Computed values

Mn6In2CN [P4/mmm, No. 123], -1% (001) biaxial strain
functional: GGA-PBEsol
magnetic moment per atom: 0.8 μB/atom

Sr2TiRuO6 [P4/mmm], +2.4% biaxial strain in the (100) plane
functional: r²SCAN
magnetic moment per atom: 0.2 μB/atom

Ni3TeO6 (trinickel tellurate) [R3, No. 146], ferromagnetic configuration
functional: GGA-PBE
magnetic moment per atom: 0.6 μB/atom

HCrO2 [Pm], +2.4% uniaxial strain along [001]
functional: GGA-PBEsol
magnetic moment per atom: 0.0 μB/atom

Na4Mn4PAs3 [Pmm2, No. 25], ferromagnetic (100) planes stacked antiferromagnetically
functional: GGA-PBEsol
magnetic moment per atom: 0.0 μB/atom

bcc cobalt metal
functional: RPBE
magnetic moment per atom: 1.8 μB/atom
experiment: saturation moment per atom = 1.41 μB (bcc)

rhodochrosite (manganous carbonate) [R-3c, No. 167]
functional: PBEsol+U
remark: not the ground state
magnetic moment per atom: 1.0 μB/atom

Hf2ZrV [Imm2, No. 44], +1% (001) biaxial strain
functional: GGA-PBEsol
magnetic moment per atom: 0.5 μB/atom